Calculated properties

r²SCAN+rVV10 predicts that a slab of Pca2_1 Hf0.5Zr0.5O2(111) in contact on both sides with the (111) surface of short-circuited platinum electrodes (6 cation planes thick, ordered alloy, fcc Pt strained to fit the film, abrupt single-domain model, polarization counted from cubic fluorite, with 1 O removed for each outermost cation at its top interface, polarized toward the top interface, at the interface that the polarization points away from) (remark: not checked against measurements; an electrode reconstructed; the film became polar in the plane at an interface) has an areal number density of film Hf to electrode Pt contacts of 13.3 per nm², a minimum Hf(film)–Pt(electrode) interatomic distance d_min of 3.03 Å and an average Hf–Pt contact length (Hf in the film, Pt in the electrode) of 3.44 Å.